DFT results

With RPBE on r2SCAN+rVV10 geometries, we obtain for single V atom on freestanding pristine monolayer 1H-MoSe₂ (remark: the same calculation in r2SCAN+rVV10 missed its lab check; the top is a crossing of two electronic states) an energy relative to the free atom (at the transition state for passing through) of -0.53 eV.